DFT results

Compound, Case, Theory, TS Ir···F distance (bond cleavage) [angstrom], "Magnitude of the imaginary vibrational wavenumber at the saddle point, slab kept rigid [cm^-1]", net QTAIM charge on the adsorbate in the transition state [e], ZPE correction to the forward barrier [eV]
splitting of surface-bound IrF6 into surface-bound IrF5 and F on the Al/Ir-terminated (110) face of IrAl already carrying 2.9 CH3CH(CH2)CH3 adsorbates per square nanometer, 1.02 nm² cell, rev-vdW-DF2, 2.79, 52, -2.43, -0.01